DFT results

## gallium grain-boundary diffusion along the CSL Σ5 (210)[001] symmetric tilt boundary in face-centred cubic aluminum
RPBE results
remark: the same calculation in r2SCAN missed its lab check
segregation energy, E_seg, with respect to the most stable bulk site in Al (negative for attraction): -0.20 eV